We ran ωB97M-V/SMD//B3LYP-D4 on water attack on Si(OH)2F-F with Si–F bond rupture in aqueous media (3 additional explicit water molecules, pure water, associative pathway, not the lowest one found) (remark: this method missed its lab check) and found that its Gibbs free energy barrier at 25 °C (largest rise from the reactants or any preceding minimum) is 51.4 kJ mol⁻¹.
When the band of the rock of GeH3 bonded to Ge (2 modes per cell) at the reacting site after the step GeH4(g) → GeH3* + H* (at neighbouring atoms of two dimers in one row (bare Si and bare Ge)) on clean, 2×1-reconstructed (001) face of silicon (2.4 nm² surface cell) is calculated with GGA-PBEsol (remark: not checked against measurements; the product may have lower forms), the IR band intensity per simulation cell (electric field along the surface normal) is 0.2 km/mol.
We ran RPBE + transition-state theory with r2SCAN vibrations on Ta2Si (ditantalum silicide) (space group I4/mcm) (0.2 at% Ta above stoichiometry) (remark: the same calculation in r2SCAN missed its lab check on diffusion in compounds; a lower path may exist) and found that its activation energy for net-transport (non-tracer) diffusion of Si along the c axis at 300 °C is 1.76 eV, its log₁₀(Dc / cm² s⁻¹) for net Si transport at 100 °C (non-tracer) is -26.4, its log₁₀(Dc / cm² s⁻¹) for net Si transport at 300 °C (non-tracer) is -18.2 and its log₁₀(Dc / cm² s⁻¹) for net Si transport at 400 °C (non-tracer) is -15.9.
We ran r2SCAN+rVV10 on rearranged OH-terminated amorphous InGaZnO4 with 1.7 OH/nm² replaced by F (1.16 nm² supercell) (remark: one patch of a glass that a learned potential made) and found that its q_Ga from Bader analysis before modification, averaged over surface Ga that will bond to 1 added F is 1.96 e, its Q_Bader (mean, after modification) of surface Ga bonded to 1 added F is 2.00 e, its mean Ga–O back-bond length before modification, for back bonds that stay intact, surface Ga bonded to 1 of the added F is 1.857 Å and its mean bond distance from surface Ga carrying 1 added F to its back-bonded O neighbors, intact bonds, after modification is 1.849 Å.
We ran r2SCAN meta-GGA on Pd(Ga) in ZB gallium monoarsenide (remark: this charge state isn't settled) and found that its palladium Bader net charge at a total defect charge of -1 is -0.19 e.
When SiH4 on the GaN(0001) surface with 3/4 ML NH2 and 1/4 ML NH3 on the top Ga atoms (molecular adsorption, coverage 0.95 nm⁻²) is calculated with r2SCAN+rVV10 (remark: not checked against measurements; the slab has an unscreened polarization field), the adsorbate binding energy Eb (more negative = stronger binding) is -0.23 eV.
We ran r2SCAN + one-dimensional multiphonon theory with HSE06 coupling on Te on O's site in β-Ga2O3 (space group C2/m) (on the O site with 3 Ga neighbours at a mean 1.91 Å, net spin 1 μB at charge +5 and 0 μB at charge +4) (remark: it has rearranged away from the named sites; one charge is never the lowest (negative U); the same atoms are lower as another defect; an unsure charge correction; from an extrapolated curve; other routes probably dominate; such values missed their lab check badly, and real capture can be far faster) and found that its electron-capture cross section of the +5 charge state at 300 K, direct multiphonon process is 2.3e-20 cm².
When an O atom (bonded to 4 Zn at 1.87 to 2.17 Å) in indium zinc oxide (amorphous, 1 In per 3 Zn) (melt-quench model no. 3, without defects) is calculated with r2SCAN with semicore states (remark: such values missed their lab check; a learned potential made the glass), the ¹⁷O NMR quadrupolar coupling parameter C_Q is 1.89 MHz.
When a surface W atom (bonded to 10 W, and to W and Cl of the adsorbate; level with the adsorbate-free surface's top heavy atom; one of 2 alike) beside reacted WCl5 (split into Cl3W (on W) and 2 × Cl (on W)) on W(110) (clean surface) (surface coverage 0.88 nm⁻²) is calculated with r2SCAN+rVV10 (remark: other products may be lower), the shortest W–W bond length is 2.65 Å, the max. W-W bond distance is 3.22 Å, the length of the W–W bond to the adsorbate is 2.60 Å and the distance from surface W to the bonded Cl atom of the adsorbate is 2.62 Å.
When tin replacing molybdenum at the 71-degree mixed (1/2)⟨111⟩ dislocation in Mo (molybdenum) (space group Im-3m) (Burgers vector b = 1/2⟨111⟩, ξ = ⟨111⟩, glide on (110), linear defect density of 1 per 8.1 Å) is calculated with r2SCAN on PBEsol geometries (remark: this method missed its lab check in other metals), the defect–dislocation interaction energy, with attraction counted as positive is 0.89 eV.
We ran r2SCAN+rVV10 on Ni substitutional at the S site of freestanding single-layer 2H-MoS2 and found that its stable defect charge q (EF = midgap) is 0.00 e.
We ran HSE06 hybrid DFT on the S–vacancy pair moving on the O sublattice in alpha-aluminum(III) oxide (path: the lowest for long-range travel, charge +2) (remark: not checked against measurements) and found that its migration energy barrier is 2.35 eV.